* Pt1 Se4 (P2₁/c): r2SCAN+rVV10 density of states at the Fermi level with spin-orbit coupling 0.21 per eV per atom
* lutetium tritelluride (LuTe₃) (Cmcm): r2SCAN+rVV10 density of states at the Fermi level with spin-orbit coupling 0.23 per eV per atom
* Hg1 S1 Sn1 (Cmcm): r2SCAN+rVV10 density of states at the Fermi level with spin-orbit coupling 0.07 per eV per atom
* titanium tin carbide MAX phase (P6₃/mmc): r2SCAN density of states at the Fermi level with spin-orbit coupling 0.44 per eV per atom
* Ag2HgSnTe2Se2 (C2): r2SCAN+rVV10 density of states at the Fermi level with spin-orbit coupling 0.006 per eV per atom
* Ir1 Mg4 Pd1 Si2 (P6̄m2): r2SCAN density of states at the Fermi level with spin-orbit coupling 0.17 per eV per atom
* La5Pt2O12 (C2/m): r2SCAN density of states at the Fermi level with spin-orbit coupling 0.42 per eV per atom, cohesive energy with SOC 6.08 eV/atom
* hexagonal GST (P3̄m1): r2SCAN+rVV10 density of states at the Fermi level with spin-orbit coupling 0.002 per eV per atom